Calculated properties

Crystal	Symmetry	Case	Functional	Remark	Result
rutile TiO2 with 1 Ge for Ti in 8 formula units	-	(101) film clamped to the lattice of IrO2, space group P-1, the ideal rutile cell's axes, single domain at 0 K and fixed strain	LDA	the same calculation in r2SCAN+rVV10 missed its lab check; undoped rutile TiO2 comes out much too soft	directionally averaged static relative permittivity ε_r 136; static out-of-plane permittivity 147; static k-value in the a direction 152; static relative permittivity along the b axis 113; ε_c(0) 143
amorphous HfO2 with 6.7 OH per nm²	-	C atom (bonded to 2 H and 2 C; level with the adsorbate-free surface's top heavy atom) of intact adsorbed BuSH, coverage 0.84 per nm²	HSE06 ΔSCF on r²SCAN+rVV10 geometries	not checked against measurements; one small patch, and a learned potential made the glass	core-level C 1s binding-energy shift (relative to C bonded to 2 H and 2 C in gaseous BuSH, 1.52 and 1.53 Å from its heavy neighbours) -1.31 eV
N-decorated O vacancy near the interface of amorphous SiO₂ on amorphous InGaZnO₄ (interface model 2)	-	6.6 Å into the amorphous InGaZnO4 from interface 1	HSE06	one site in one model; not checked against measurements	energy required to remove the N atom to a free neutral atom at fixed defect charge 0 5.18 eV; energy released on binding a free N atom, with the Fermi level at the conduction-band minimum of amorphous InGaZnO₄ 6.57 eV
bare C54-TiSi2(001)	-	Cl atom (in C2H6AlCl; bonded to Al, and to Ti of the surface) of reacted AlMe2Cl (inserted into a surface bond), coverage 0.64 per nm²	r²SCAN on r²SCAN+rVV10 geometries	the thin slab distorts; the surface is metastable, as it has a lower form; other products may be lower	Bader effective charge of chlorine in the ground state -0.78 e; net Bader charge of the core-ionized chlorine atom, core-hole charge included -0.09 e; change in adsorbate Bader electron population from the ground state to the core-hole state (overestimates electron transfer) 0.42
diamond cubic silicon	Fd-3m	zinc-copper pair (Zn_Si–Cuᵢ), charge +1, spin 1, about C3v symmetry, nucleus: Si with 4 Si at 2.35 Å, 3.83 Å from the atom with the most spin, mean of 3 alike	HSE06	the ground state is unsure; probably depends on the cell's size; the isotropic part lacks core polarization	isotropic hyperfine constant a(²⁹Si) -4.90 MHz; ²⁹Si anisotropic HFCC A_aniso (A∥ = A_iso + 2A_aniso) -2.51 MHz
amorphous InGaZnO4 (cooled at 270 K/ps)	-	In atom (neighbours O at 2.01, 2.11, 2.15, 2.19 and 2.37 Å; nearest metal Ga at 3.00 Å; 2.38 Å from the defect) at an O vacancy (charge +2; the missing O was bonded to 1 In, 1 Ga and 2 Zn; nearest metals Ga at 2.2 Å, In at 2.4 Å, Zn at 2.7 Å, Zn at 2.9 Å and Ga at 3.3 Å)	LAK ΔSCF on r²SCAN geometries	not checked against measurements; a learned potential made the glass; without the cell's charged background, about 0.2 eV higher per unit of positive charge	E_B(In 3d) − ⟨E_B(In 3d, defect-free film)⟩ 0.83 eV
reaction HfCl4* + Si* → HfCl3* + SiCl* on Si-terminated HfSi(210) (axes b < c < a)	-	-	r²SCAN+rVV10//rev-vdW-DF2	this method puts whole depositions too far uphill	energy change of the surface reaction, each species adsorbed on its own 0.65 eV
a 3-layer stack of WSe2 in AbA CaC AbA stacking	-	sites lettered from the bottom, anions in capitals	rev-vdW-DF2	not checked against measurements	lattice constant (fixed at the monolayer value) 3.299 Å; binding energy per interface between layers 22.38 meV/Å^2; dipole potential step (upper vacuum relative to lower vacuum) 0.0 mV; out-of-plane dipole moment per unit area P_2D (positive upward) 0.000 pC/m
clean W(110)	-	reaction Hf(MeCp)2Me(OMe) → Hf(MeCp)2(OMe)* + Me* (Hf(MeCp)2Me(OMe) = methoxo(methyl)bis(methylcyclopentadienyl)hafnium) at a full inhibitor layer of (dimethylamino)trimethylsilane (bound by SiMe3(NMe2) → SiC5H14N* + ½ H2; 2.0 per nm²), less one molecule per cell,, 1.48 nm² cell, gas at 10 Pa	transition-state theory on rev-vdW-DF2//r²SCAN+rVV10	not checked against measurements; from a constrained structure, not a true saddle; with estimated vibrations	Arrhenius E_a of the reaction from the adsorbed state at 250 °C 0.35 eV; decadic logarithm of the rate coefficient in s⁻¹ for reaction out of the adsorbed state at 250 °C 9.7; log10 k_r (reverse reaction, k_r in s⁻¹) at 250 °C 8.5; log10 of the forward turnover frequency in s⁻¹ at 250 °C, neglecting the reverse reaction 4.1
gas-phase reaction Al(Me-amd)Cl2 → Al(CH3NC(CH3)NCH2)Cl2 + H	-	Me-amd: N,N'-dimethylacetamidinate	ωB97M-V//PBE0-D3(BJ) in PySCF	not checked against measurements	enthalpy change for the reaction at 298 K 372.1 kJ mol⁻¹
antipolar orthorhombic (Pbca) HfO2 with Al on 12.5% of the cation sites and compensating vacancies on 3.12% of the O sites, with the dopants filling adjacent cation planes in turn, normal to the polar phase's a axis	-	stress-free, Hf28Al4O62 cell	PBEsol	not checked against measurements	ΔE vs. Pca2_1 6.2 meV per formula unit
clean TiN(100) vs. a-SiO₂ with 4.1 OH/nm²	-	initial uptake of tricarbonyl(trimethylenemethane)ruthenium with no inhibitor, precursor at 10 Pa	transition-state theory on r²SCAN+rVV10 (no better than guessing on published processes)	this method missed its lab check on sticking probabilities; first steps on ideal surfaces, not a film's selectivity; one patch of a glass that a learned potential made; the reference surface relaxed to a lower form; the slab has a lower form; this approach missed its lab check on selectivity	decimal log of the ratio of uptake rates on TiN(100) and on SiO₂ at 150 °C 7.2
Mo(110), with half a layer of O in threefold hollows (2×1)	-	O atom (in CHO2; bonded to C, and to Mo of the surface; accepting an H bond from O) of reacted HCOOH (split into CHO2 (on Mo) and H (on O)), coverage 0.89 per nm²	r²SCAN+rVV10	other products may be lower	r(O-C) 1.25 Å; O–Mo bond length to the surface 2.20 Å; H···A contact length of the accepted hydrogen bond (D = O) 2.02 Å; vertical distance above the highest heavy atom of the adsorbate-free surface 0.9 Å
alpha-quartz silicon dioxide	P3₂21	oxygen–silicon divacancy (V_O–V_Si), charge +1, spin 1/2, about C1 symmetry, nucleus: Si with 4 O at 1.57 to 1.90 Å, 1.9 Å from the atom with the most spin	HSE06	this charge is never the stable one	local spin population from Voronoi analysis -0.003 electrons; spin-up minus spin-down s occupation in the atom's PAW sphere -0.001 electrons; integrated p spin density inside the atomic PAW sphere -0.002 electrons; atomic d spin population ρ_d (PAW sphere) 0.001 electrons
amorphous Si₄₆N₃₂C₂₆H₂₈ (SiCN:H, [H] = 21 at.%)	-	reaction Si-C + H2O → Si-OH + H-C of one molecule with one Si-C bond, at one 1.92 Å bond picked for a low transition state, with the attacked Si bonded to 2 N and 2 C, and the leaving C to 1 H and 3 Si at angles of 84°, 111° and 113° to the bond	transition-state theory on r²SCAN+rVV10	not checked against measurements; the glass is a bond-switching model; other bonds change too; the highest of 2 saddles; rough, as the saddle's unstable mode wasn't resolved; a higher saddle may lie on the way; no tunnelling or back reaction	log10 of the frequency factor in s⁻¹ at 25 °C, zero-point term included 13.2; log10 of the frequency factor in s⁻¹ at 400 °C, zero-point term included 13.0; log10 of the frequency factor in s⁻¹ at 900 °C, zero-point term included 13.0
gas-phase reaction InMe2(NEtMe) → InMe2(NHMe) + C2H4	-	-	transition-state theory on PBE0-D3(BJ)	not checked against measurements	decadic logarithm of k∞ in s⁻¹ at a temperature of 200 °C -14.9; decadic logarithm of k∞ in s⁻¹ at a temperature of 300 °C -9.9; decadic logarithm of k∞ in s⁻¹ at a temperature of 400 °C -6.5
indium gallium oxide (amorphous, 2 In per 1 Ga)	-	O atom (bonded to 1 In and 2 Ga; 1.53 Å from the defect) at an O vacancy holding one H (charge +1; as H on metal; the missing O was bonded to 1 In and 2 Ga; nearest metals Ga at 2.1 Å, Ga at 2.5 Å, In at 3.1 Å, Ga at 3.2 Å and Ga at 3.6 Å)	r2SCAN	not checked against measurements; a learned potential made the glass; without the cell's charged background, about 0.2 eV higher per unit of positive charge; with the core hole its sign may differ	O 1s BE shift (initial state only) vs. mean O BE of the defect-free film 0.17 eV; initial-state O 1s core-level binding energy shift relative to the same atom in the defect-free structure 0.64 eV
tetragonal Ta₄N₃	I4/mmm	interstitial nickel atom (Niᵢ), an ordered alloy	PBEsol on r²SCAN geometries	not checked against measurements	solution energy of Ni relative to bulk Ni 2.20 eV
clean Ir(111)	-	surface Ir atom (bonded to 9 Ir, and to C and Co of the adsorbate; 0.2 Å above the adsorbate-free surface's top heavy atom; one of 2 alike) beside the adsorbed product of the step CoCp(CO)2 → Co(C5H5)(CO)* + CO*, coverage 0.98 per nm²	r²SCAN ΔSCF on r²SCAN+rVV10 geometries	its lab check passed, but had no case like this; the product may have lower forms	Ir 4f7/2 binding energy (referenced to the Fermi level, calibrated to one measured line) 60.41 eV; iridium 4f7/2 core-electron binding energy shift (ΔCEBE) from the same level in the substrate -0.40 eV; initial-state contribution to the Ir 4f7/2 core-level shift relative to the substrate peak -0.50 eV; core-hole screening contribution to the Ir 4f7/2 BE shift relative to the substrate signal 0.10 eV
bare Cu(111)	-	reaction Hf(NEtMe)4 → C12H31HfN4* + H* (by C-H scission; Hf(NEtMe)4 = tetrakis(ethylmethylamido)hafnium), 1.48 nm² cell	r²SCAN+rVV10	this method missed its lab check on barriers	activation barrier from the adsorbed state 0.60 eV; apparent barrier (transition state vs. separated reactants) -1.33 eV
gas-phase dissociative ionization e⁻ + SiMe3(iPr) → SiMe2(iPr)⁺ + CH3 + 2 e⁻	-	-	ωB97M-V//ωB97X-D3(BJ)	not checked against measurements	thermochemical reaction threshold ΔE(0 K) 9.98 eV
gaseous GeCl3(OCH2CF3)⁺	-	doublet, cation of: trichloro(2,2,2-trifluoroethoxy)germane	ωB97X-D3(BJ)	-	shortest distance from the central germanium atom to a ligand chlorine atom 2.072 Å; maximum Ge–Cl distance (central atom to ligand) 2.085 Å; internuclear separation R(Ge–O) 1.904 Å; Cl-Ge-Cl bond angle (min.) 115 degrees; largest ∠Cl–Ge–Cl 116 degrees; minimum Cl-Ge-O angle 102 degrees
F on O's site in amorphous In-Ga-Zn oxide (In:Ga:Zn = 4:1:1)	-	at an O site originally bonded to Ga at 1.98 Å, In at 2.11 Å, In at 2.23 Å, In at 2.43 Å, Fermi level at the conduction band minimum, against ½F2 and ½O2	DD-PBE0	a learned potential made the glass; not checked against measurements; one site in one model; includes a lasting rearrangement of the glass	energy of formation for charge state -1 0.17 eV
a-In–Ga–Zn–O with cation ratio In:Ga:Zn = 1:1:2	-	O atom (of a hydroxyl; neighbours Zn at 2.08 Å (which has 5 O), Zn at 2.10 Å (4 O), In at 2.35 Å (3 O); H at 0.969 Å; 0.97 Å from the defect) at interstitial H (charge -1; as a hydroxyl; nearest metals Zn at 2.3 Å, Zn at 2.5 Å, Zn at 2.6 Å, In at 2.9 Å and Zn at 2.9 Å)	LAK on r²SCAN geometries	such values missed their lab check; a learned potential made the glass; it may ionize in a larger cell; metals trap two of the electrons, and in HSE06 such forms are almost never as stable as charge +1; includes a lasting rearrangement of the glass	oxygen-17 quadrupolar coupling C_Q -7.09 MHz; EFG tensor asymmetry 0.40
H* on clean TiN(100)	-	coverage 0.86 per nm²	r²SCAN+rVV10	-	surface distortion energy 0.42 eV; interaction energy of the deformed adsorbate and surface -2.67 eV; dispersion component of the adsorption energy from the nonlocal correlation functional -0.02 eV; zero-point vibrational energy difference upon adsorption 0.16 eV; maximum adsorbate vibrational wavenumber (harmonic approximation) 1515 cm⁻¹
hexagonal La2O3	P-3m1	Ru migration by the interstitial mechanism, path: the lowest for long-range travel within one plane, charge +1	r2SCAN	not checked against measurements	diffusion barrier 2.09 eV; migration volume ΔV_m = ∂E_m/∂P 15.0 Å³
wurtzite aluminum nitride	-	silicon-for-aluminum substitution (Si_Al), charge +1	HSE06	-	Si–N distance to the 4 nearest N neighbors 1.78 Å; Si–N stretching force constant for the 4 nearest N neighbors 11.8 eV/Å²
single Li atom on freestanding 1H-MoSe₂ monolayer with an Se divacancy formed by removing the top and bottom Se atoms of one column	-	at the transition state for passing through	r²SCAN+rVV10	-	ΔE_def(sheet) 2.54 eV
NH₂- and NH-covered beta-phase Si₃N₄(0001) (6.0 and 6.0 per nm², respectively)	-	C atom (in C5H13O2Si; bonded to 3 H and C) of the adsorbed product of the step N-H* + Si(nPr)(OMe)3 → N-Si(nPr)(OMe)2* + MeOH, coverage 0.67 per nm²	r²SCAN ΔSCF on r²SCAN+rVV10 geometries	its lab check passed, but had no case like this; the product may have lower forms	C 1s core ionization energy (relative to the vacuum level of the surface with no adsorbate, calibrated using one experimental peak) 289.40 eV
w-Al₀.₆₇Sc₀.₃₃N:Y with Y at 8.33% of cation sites	-	(0001) film at -1% biaxial strain, one quasi-random Al28Sc16Y4N48 cell, uniform polarization reversal through the layered hexagonal structure	PBEsol	the same calculation in r2SCAN+rVV10 missed its lab check; real films switch at far lower fields	intrinsic switching field from the maximum slope of the energy path, forward 22.3 MV/cm; E_c,int from the path's maximum slope, backward direction 22.4 MV/cm
tetragonal WSi₂ (tungsten disilicide)	I4/mmm	cobalt-for-silicon substitution (Co_Si), rich limits set by the pure elements or spontaneous vacancies, ignoring other compounds	r2SCAN	not checked against measurements; may not be converged with the cell's size; the lone guest isn't fully relaxed	heat of solution of bulk cobalt at the W-rich limit 1.27 eV; heat of solution of bulk cobalt at the Si-rich limit 1.73 eV
tetragonal (P42/nmc) ZrO2 with Sn on 18.8% of the cation sites	-	stress-free, one quasi-random Zr26Sn6O64 cell	HSE06	not checked against measurements; the tetragonal cell is distorted, and is tetragonal only on average	calculated E_g (counting any defect levels) 5.4 eV